| Formula | Symmetry | Functional | Log moment slope with log volume | Hydrostatic bulk modulus [GPa] |
|---|---|---|---|---|
| tetragonal CoNi$_{5}$As | P4/mmm, tetragonal | r²SCAN | 0.85 | 189 |
| rhombohedral LaCo$_{12}$B$_{6}$ | R$\bar{3}$m, rhombohedral | r²SCAN | 1.60 | 212 |
| Zr4TiZn | P4/mmm | r²SCAN | 0.97 | 96.7 |
| tetragonal EuPd$_{2}$As$_{2}$ | I4/mmm, tetragonal | r²SCAN | 0.03 | 96.3 |
| orthorhombic NiPt | Pmmn, orthorhombic | r²SCAN | 0.63 | 229 |
| tetragonal Fe$_{2}$CoB$_{2}$ | P4/mbm, tetragonal | r²SCAN | 0.84 | 249 |
| orthorhombic perovskite CaCoO$_{3}$ | - | r2SCAN+U | 0.39 | 118 |
| rhombohedral Ca$_{2}$NiPd$_{3}$ | R$\bar{3}$m, rhombohedral | r²SCAN | 6.65 | 103 |
| Mn2IrN | P-6m2 | r²SCAN | 1.13 | 186 |
| CaScIrO6 | P-31c | r²SCAN | 0.01 | 90.8 |
| Y12Co6Zn | Im-3 | r²SCAN | 3.68 | 47.8 |
| tetragonal Fe$_{2}$Ir$_{3}$Zn | P4/mmm, tetragonal | r²SCAN | 0.38 | 242 |
| monoclinic Sr$_{2}$FeAl$_{3}$O$_{8}$ | P2$_{1}$, monoclinic | r2SCAN+U | 0.02 | 75.7 |
| tetragonal FeRh$_{3}$Zn$_{2}$ | P4/mmm, tetragonal | r²SCAN | 0.37 | 201 |
| rhombohedral KEuS$_{2}$ | R$\bar{3}$m, rhombohedral | r2SCAN+rVV10 | 0.11 | 41.4 |
| orthorhombic MgNiCoO$_{4}$ | Imma, orthorhombic | r2SCAN+U | 3.09 | 187 |
| rhombohedral Mn$_{3}$RhTe$_{8}$ | R$\bar{3}$m, rhombohedral | r2SCAN+rVV10 | 0.47 | 30.8 |
| orthorhombic HfMoMn | Imma, orthorhombic | r²SCAN | 1.94 | 162 |
| tetragonal HfNi$_{15}$Al$_{4}$ | P4/mmm, tetragonal | r²SCAN | 1.20 | 201 |
| HfCo2Pd | P4/mmm | r²SCAN | 1.39 | 171 |
| monoclinic Ba$_{8}$Sr$_{2}$Ga | C2/m, monoclinic | r²SCAN | 0.25 | 9.5 |
| Eu2In | Pnma | r²SCAN | 0.04 | 25.0 |
| orthorhombic Ti$_{3}$Zn$_{2}$Ga$_{2}$ | Cmmm, orthorhombic | r²SCAN | 3.03 | 120 |
| tetragonal YMnRuGe$_{2}$ | I$\bar{4}$m2, tetragonal | r²SCAN | 0.86 | 126 |